Compound; Space group; Functional; Remark; m_h* (harmonic average over directions) [m0]
TiSiO4; F-43m; GGA-PBE; doubtful; 1.675